First-principles data

Q: What does rev-vdW-DF2 give for solid Lu(C13H32N3Si2)(hmds)2 (C13H32N3Si2 has SMILES CC(C)N=C([N-]C(C)C)N([Si](C)(C)C)[Si](C)(C)C) (hypothetical P21/c molecular crystal with 4 formula units in the primitive cell, packing taken from the Ce analog)?
A: The mean Lu-N bond length is 2.226 Å, the shortest intermolecular H-H contact is 2.14 Å, the shortest intermolecular C-H contact is 2.72 Å and the shortest intermolecular C-C contact is 3.59 Å.